Calculations on tetragonal Rb4SSe (P4/mmm) (under biaxial strain of +1% in the (001) plane) with GGA-PBEsol (remark: without LO-TO splitting) yield a maximum zone-center phonon frequency (no LO-TO splitting) of 153 1/cm. Calculations on InAl6Sb7 (R3m) with GGA-PBEsol (remark: doubtful) yield a mean clamped-ion dielectric constant of 12.53 and a directionally averaged long-wavelength refractive index of 3.539. With HSE, we obtain for Ti3ZnN (P63/mmc) a heat of formation of -0.87 eV per atom. Calculations on tetragonal AgCuSn2 (P4/mmm) with HSE (remark: doubtful) yield a density of states within about 0.2 eV of the Fermi energy of 0.294 states/eV per atom and a Fermi velocity averaged over the Fermi surface of 10.53 10⁵ m/s. Calculations on tetragonal RbMgH2Cl (P4/mmm) with PBEsol+D3(BJ)-ATM yield a calculated electronic band gap of 2.00 eV. With HISS+SOC, we obtain for HfCu4Al (F-43m) a V/N of 13.9 Å³ per atom. With r²SCAN, we obtain for W2Mo3 (I4/mmm) a resistivity ρ at 300 K of 5.8 μΩ-cm. Calculations on tetragonal V2MoPd (P4/nmm) with MACE-MPA-0 (machine-learned potential) (remark: without LO-TO splitting) yield a maximum zone-center phonon frequency (no LO-TO splitting) of 286 1/cm. With LDA, we obtain for monoclinic RhCuTe4 (P2/m) a density of states within about 0.2 eV of the Fermi energy of 0.379 states/eV per atom. Calculations on Ta3NbVN5 (P3m1) with HSE yield a heat of formation of -1.26 eV per atom. With SevenNet-l3i5+D3(BJ) (machine-learned potential), we obtain for monoclinic RbTaOI2Br2 (C2) a heat of formation of -1.60 eV per atom. Calculations on MgZnCdS3 (P1) with HSE yield a bulk elastic modulus of 64 GPa.